Calculated properties

pristine W(100), one impact of a neutral 25 eV He atom, incident along the normal, on a line that passes 0.35 Å from W 1.5 Å below the top and 1.87 Å from W 3.1 Å below the top, slab at 0 K; r²SCAN molecular dynamics (remark: not checked against measurements; one trajectory, not a mean); exit energy of the reflected He: 22.43 eV; fraction of incident energy retained by the reflected He: 89.7 %; final polar angle of the scattered He atom relative to the surface normal: 36 degrees; lab-frame scattering angle of reflected He w.r.t. its incident direction: 144 degrees